Formula  Theory  Result
Fd-3m Mg2GeO4(110) on Pm-3m BaZrO3(110)  r2SCAN+rVV10 with HSE06 band edges  VBM of Mg2GeO4 relative to BaZrO3 -0.395 eV; CBM of Mg2GeO4 relative to BaZrO3 0.175 eV
SnO2(100) [P4_2/mnm] on top of PtO2(100) [Pnnm], fit 2  r2SCAN+rVV10 with HSE06 band edges  VBM of SnO2 relative to PtO2 -1.10 eV; CBM of SnO2 relative to PtO2 -0.359 eV
Li3Sb(110) [Fm-3m] on top of CdTe(110) [F-43m]  r2SCAN+rVV10 with HSE06 band edges  VBM of Li3Sb relative to CdTe 1.06 eV; CBM of Li3Sb relative to CdTe 0.796 eV
AlSb(111)B [F-43m] on top of InP(111)A [F-43m], fit 3  r2SCAN+rVV10 with HSE06 band edges  VBM of AlSb relative to InP 0.749 eV; CBM of AlSb relative to InP 0.922 eV
HfPdSn(110) [F-43m] on top of Si(110) [Fd-3m]  r2SCAN+rVV10 with HSE06 band edges  VBM of HfPdSn relative to Si 0.197 eV; CBM of HfPdSn relative to Si -0.338 eV
ZnAl2O4(111) [Fd-3m] on top of MgAl2O4(111) [Fd-3m], fit 3  r2SCAN+rVV10 with HSE06 band edges  VBM of ZnAl2O4 relative to MgAl2O4 0.519 eV; CBM of ZnAl2O4 relative to MgAl2O4 -0.711 eV
CaZnF4(001) [I4_1/a] on top of Ta3N5(110) [Cmcm]  r2SCAN+rVV10 with HSE06 band edges  VBM of CaZnF4 relative to Ta3N5 -4.58 eV; CBM of CaZnF4 relative to Ta3N5 1.01 eV
NaScO2(0001) [R-3m] on top of WS2(0001) [P6_3/mmc]  r2SCAN+rVV10 with HSE06 band edges  VBM of NaScO2 relative to WS2 0.497 eV; CBM of NaScO2 relative to WS2 4.78 eV
P63/m LaBr3(10-10) on P63/mmc GaS(0001)  r2SCAN+rVV10 with HSE06 band edges  VBM of LaBr3 relative to GaS -1.54 eV; CBM of LaBr3 relative to GaS 0.581 eV
LaAlO3(110) [Pm-3m] on top of CeO2(110) [Fm-3m]  r2SCAN+rVV10 with HSE06 band edges  VBM of LaAlO3 relative to CeO2 0.360 eV; CBM of LaAlO3 relative to CeO2 1.75 eV
P42/mnm SnO2(110) on Cmcm CaSO4(100)  r2SCAN+rVV10 with HSE06 band edges  VBM of SnO2 relative to CaSO4 0.323 eV; CBM of SnO2 relative to CaSO4 -5.04 eV
V2Se9(110) [C2/c] on top of InGaN2(100) [Pmc2_1] [wurtzite (11-20)]  r2SCAN+rVV10 with HSE06 band edges  VBM of V2Se9 relative to InGaN2 0.409 eV; CBM of V2Se9 relative to InGaN2 0.349 eV